First-principles data

When a Si3≡Si• dangling bond near the Al2O3/Si(001) interface (0.5 Å into the Si from interface 2, the lower (001) face of Si against Al2O3, total charge 0, reaction: among the atoms of Si-Cl + H2O, a step that breaks Si-Cl, Al-O and O-H and forms Si-O, Al-Cl and O-H) is calculated with HISS (remark: one path at one site in one model; a more direct path may be much lower; more than one step, with one saddle converged; not checked against measurements), the energy of the transition state relative to the neutral passivated site alone and H2O in the gas is 0.87 eV.